{"compound": "B–O bond cleavage in BF2-OSi(OH)3 (a borosilicate glass cluster model) by H2F3⁻ in aqueous solution", "system": "microsolvated by 3 extra waters, 1 mol/L etchant, associative route", "method": "ωB97M-V/C-PCM//B3LYP-D4", "remark": "this method missed its lab check", "G(reactant complex) − G(separated reactants) at 25 °C [kJ mol⁻¹]": 5.6, "Gibbs energy change from the separated reactants to the first intermediate (adduct) at 25 °C [kJ mol⁻¹]": -29.4, "free energy of intermediate 2 (an adduct) with respect to the isolated reactants at 25 °C [kJ mol⁻¹]": -11.7, "Gibbs energy of the third transition state relative to the separated reactants (B-F forms and B-O breaks, 25 °C) [kJ/mol]": 26.4, "Gibbs free energy change from the separated reactants to the product complex at 25 °C [kJ mol⁻¹]": -71.3}
{"compound": "wet-etch step in which aqueous OH⁻ breaks the Mo-O bond of the MoO3 cluster model MoO2(OH)-OMoO2OH", "system": "without additional explicit water molecules, etchant 1 mol L⁻¹, hydrolysis route", "method": "ωB97M-V/C-PCM//B3LYP-D4", "remark": "this method missed its lab check; includes the metal's uptake of water; the metal may hold too few waters; with so few waters the separated reactants lie too high, so the etchant seems too reactive; forms with a further bridge, which can be much lower, were left out", "G(reactant complex) − G(separated reactants) at 25 °C [kJ mol⁻¹]": -184.0, "ΔG‡ (Mo–O cleavage, 25 °C, vs. separated reactants) [kJ mol⁻¹]": -173.9, "Gibbs free energy change from the separated reactants to the product complex at 25 °C [kJ mol⁻¹]": -157.4}